Ga2SSe2 (Imm2, no. 44) was studied in r2SCAN meta-GGA (remark: without LO-TO splitting), where its highest Γ-point phonon frequency equals 390 cm-1.

AgCd2AlSe4 (I-42m, no. 121) was studied in DFT (PBEsol) (remark: doubtful), where its ε(0) equals 10.7.